Calculated properties

Al3 Np1 in Pm-3m, cubic was studied in SCAN+rVV10 (remark: not the ground state), where its magnetic moment per atom equals 1.05 μB per atom.
Within DFT-r2SCAN, Au1 Cu1 Y4 Zn2 in Pmm2, orthorhombic is found to have a mean atomic volume of 22.3 A^3/atom.
Sb2 Sr2 Zn1 in Cmc21, orthorhombic was studied in DFT (LDA) (remark: doubtful: it includes the strain energy of another functional's geometry), where its ΔHf equals -0.85 eV atom⁻¹.
Co1 Ta1 in P4/nmm, tetragonal was studied in DFT-HSE06 (remark: doubtful: it includes the strain energy of another functional's geometry), where its ΔHf equals -0.21 eV atom⁻¹.
Within r²SCAN+rVV10, Au1 Ba6 Cd1 in I4/mmm, tetragonal is found to have a mean density of states in a window of roughly ±0.2 eV centred on EF of 1.081 states/eV per atom.
Within SCAN, bcc elemental tin in Im-3m, cubic (at 1.5 GPa) is found to have a mean density of states in a window of roughly ±0.2 eV centred on EF of 0.529 states/eV per atom and a mean magnitude of the group velocity on the Fermi surface of 15.97 10⁵ m/s.
Within DFT-r2SCAN, Br2 Ca1 I2 Rb2 in I4/mmm, tetragonal is found to have an elastic tensor component C33 of 27.21 GPa, an elastic tensor component C44 of 3.92 GPa, an isotropic Poisson ratio (VRH) of 0.294, a polycrystalline longitudinal elastic wave velocity vl of 2.675 km/s, a transverse wave speed cT in a polycrystalline solid of 1.446 km/s and a Debye temperature derived from elastic moduli of 137.8 K.
NbV2Ge in Ama2 was studied in PBEsol+DMFT, where its computed energy band gap equals 0.00 eV.
C4H6N6O3 in C2/c, monoclinic (+2.4% biaxial strain in the (001) plane) was studied in rVV10 (remark: doubtful), where its reciprocal of the direction-averaged inverse hole effective mass equals 6.344 m_0.
Within DFT-r2SCAN, Ir2GeB2 in I4/mmm is found to have a density ρ of 13.58 g/cm^3, an average nearest-neighbor distance of 2.269 angstrom, a lattice parameter a of 3.156 angstrom, a lattice parameter c of 11.75 angstrom and an average distance from the Ge site to its 8 nearest neighbors of 2.659 angstrom.
Within r²SCAN+D3(BJ), C3H3IO2 in Cmce is found to have a maximum first-shell bond length around hydrogen of 1.083 angstrom.
Co2 Ir1 Ni1 in P4/mmm, tetragonal was studied in SOGGA11, where its ΔHf equals 0.01 eV atom⁻¹.